| Compound | Space group | Case | Functional | Remark | Average electron effective mass [m₀] |
|---|---|---|---|---|---|
| Li2TaNbO6 | R-3 | under biaxial strain of +1.5% in the (0001) plane | DFT (PBE) | - | 0.61 |
| Ba5SnO6 | - | two-dimensional structure, cell parameters taken from Pb5SnO6 | r2SCAN meta-GGA | doubtful: the gap is so narrow that the bands may be inverted | 1.28 |
| Sr2SbNbO6 | Pmm2 | - | PW91 | doubtful | 2.00 |
| TaVMo2O11 | R3m | - | PBE+D3(BJ) | - | 0.82 |
| YScInN3 | Cmcm | - | RPBE | - | 0.41 |
| W3MoO12 | I4mm | +2% uniaxial strain along [110] | DFT-LDA | doubtful: the gap is so narrow that the bands may be inverted | 0.22 |
| HfTiO4 (hafnium titanate) | Pmc21 | under biaxial strain of +1.5% in the (100) plane | r2SCAN meta-GGA | doubtful: two programs disagree under PBEsol | 1.59 |
| Al8As7Sb | Pm | uniaxially strained by +1.2% along [010] | DFT-LDA | - | 0.14 |